First-principles data

RbCoFe2Br8 (P1, #1) by r2SCAN+U+rVV10 -> volume per atom 30.9 Å^3/atom
BaRuO4Br (C2/m, #12) by DFT-r2SCAN -> volume per atom 23.6 Å^3/atom